First-principles data

orthorhombic Cs₂TiTe₃ (1 0 0) surface (space group #63) / r2SCAN+rVV10 / specific surface energy: 0.2 J/m²
rhombohedral V₂In₂N (space group #166) / r²SCAN / max. atomic moment: 1.09 μB / spontaneous magnetization: 0.00 T / abs((N_↑ − N_↓)/(N_↑ + N_↓)) at EF: 0.00 % / lowest energy among non-FM spin configurations, referenced to FM: -83 meV per magnetic atom
ScPdAs (space group F-43m) / r²SCAN / formation energy per atom: -1.1 eV/atom
tetragonal Hf₁₀CoSb₅ (space group #97) / r²SCAN / formation energy per atom: -0.5 eV/atom
orthorhombic SrCaTi₂O₆ (space group #63) / r²SCAN / V/N: 12 Å3/atom
CsV14S4 (space group P4/mmm) / GGA-PBEsol / mass density: 5.45 g/cm^3 / E_hull (compound itself excluded from the hull): 77 meV/atom / D(EF): 1.03 per eV per atom
tetragonal Cr₅C₄ (space group #87) / r²SCAN / formation energy per atom: 0.0 eV/atom
trigonal Ba₁₃Au₁₄Bi₁₄ (space group #164) / r²SCAN / V/N: 33 Å3/atom
trigonal Ca₄Cd₂As₂Se₃ (space group #164) / HSE / calculated Eg: 1.9 eV
Be2BPN4 (space group I-4) / r²SCAN / mass density: 3.33 g/cm^3 / E_hull (compound itself excluded from the hull): 35 meV/atom / cohesive energy: 5.71 eV/atom
Sc3MgCu4 (space group Im-3m) / r²SCAN / V/N: 17 Å3/atom
orthorhombic NdNi₄B (space group #74) / r²SCAN (remark: 4f moments left out) / magnetic moment: 0.0 μB per atom; vs lab value: NdNi4B (phase not stated): saturation moment per atom 0.283 μB